First-principles data

Task: estimate the PET-OMAD-S (machine-learned potential) result for TiW₂Pt in Ama2.
Answer: bulk elastic modulus 253 GPa

Q: What does GGA-PBEsol give for SrCuSbF in P4/nmm?
A: The bulk elastic modulus is 60 GPa.

Task: estimate the PET-OMAD-S+D3(BJ) (machine-learned potential) result for RbBaSrTlI6 in R3 (remark: doubtful: it relaxed to a cell whose proportions differ from the given one's by over 8%).
Answer: bulk elastic modulus 14 GPa

Task: estimate the GGA-PBEsol result for Al₆As₅Sb in C222.
Answer: bulk elastic modulus 68 GPa

Task: estimate the r²SCAN result for Zr₂TiAg in P4/mmm.
Answer: bulk elastic modulus 106 GPa

Q: What does GGA-PBEsol give for Al₂NP in P3m1?
A: The bulk elastic modulus is 117 GPa.

Q: What does PET-OMat-S (machine-learned potential) give for Sr2LaCu in P4mm?
A: The bulk elastic modulus is 21 GPa.

Task: estimate the MACE-MPA-0 (machine-learned potential) result for Cu2Hg2In2Te3S3 in P1.
Answer: bulk elastic modulus 41 GPa

Q: What does PET-OMat-S (machine-learned potential) give for TiNbSiC in P6̄m2?
A: The bulk elastic modulus is 181 GPa.

Q: What does GGA-PBEsol give for CsBr in P63/mmc (started as wurtzite)?
A: The bulk elastic modulus is 10 GPa.
In experiments on CsBr (Pm-3m), the bulk modulus is 16.7 GPa.

Q: What does GGA-PBEsol give for MgCuZn2 in P63/mmc?
A: The bulk elastic modulus is 82 GPa.

Task: estimate the LDA result for Nb₆RuIr in Pm3̄.
Answer: bulk elastic modulus 242 GPa

Q: What does vdW-DF-cx give for Cs₂RbIrCl₆ in Fm3̄m?
A: The bulk elastic modulus is 27 GPa.

Task: estimate the r²SCAN result for V₃CrRu₄ in Im3̄m (remark: doubtful).
Answer: bulk elastic modulus 248 GPa

Task: estimate the PET-OMAD-S (machine-learned potential) result for Si2CSn in Fmm2.
Answer: bulk elastic modulus 101 GPa

Task: estimate the SevenNet-l3i5 (machine-learned potential) result for Ga4N2PSb in Cm.
Answer: bulk elastic modulus 45 GPa

Task: estimate the HSE06 result for InRh₂NiC in P4/mmm.
Answer: bulk elastic modulus 230 GPa

Q: What does GGA-PBEsol give for TiRu₂CN₂ in P3̄m1?
A: The bulk elastic modulus is 296 GPa.

Q: What does GGA-PBEsol give for YRhPtAu in Pmmm?
A: The bulk elastic modulus is 171 GPa.

Task: estimate the GGA-PBEsol result for FeIr₃Rh in Cm (remark: not the ground state).
Answer: bulk elastic modulus 307 GPa

Q: What does HSE06+D3(BJ) give for NbWSSe₃ in P3m1?
A: The bulk elastic modulus is 67 GPa.

Q: What does GGA-PBEsol give for Ag₄CaAs₂ in R3̄m?
A: The bulk elastic modulus is 74 GPa.

Task: estimate the GGA-PBEsol result for monoclinic KO₃Cl in P2₁/m.
Answer: bulk elastic modulus 17 GPa

Task: estimate the GGA-PBEsol result for NiIn₂ in I4/mcm.
Answer: bulk elastic modulus 90 GPa